TlCaBr3 (Pnma) was studied in HSE06, where its calculated direct gap Eg^dir equals 4.88 eV.
ZrSeS2 (Pnma) was studied in HSE06, where its calculated direct gap Eg^dir equals 1.97 eV.
Within HSE06, Ba2AgBi (Fm-3m) is found to have a calculated direct gap Eg^dir of 0.81 eV.
Within r2SCAN, rubidium potassium silver fluoride (Rb2KAgF6) (I4/m) is found to have a calculated direct gap Eg^dir of 1.52 eV.
hexagonal HgO (P3121) was studied in HSE06, where its calculated direct gap Eg^dir equals 2.70 eV.
CaTi2O5 (Cmcm) was studied in HSE06, where its calculated direct gap Eg^dir equals 4.44 eV.
TaOCl3 (P4_2/mnm) was studied in HSE06, where its calculated direct gap Eg^dir equals 4.41 eV.
Within HSE06, lanthanum magnesium aluminum sulfide (La3MgAlS7) (P6_3) (spin-paired calculation) is found to have a calculated direct gap Eg^dir of 3.64 eV and a density of 4.16 g/cc.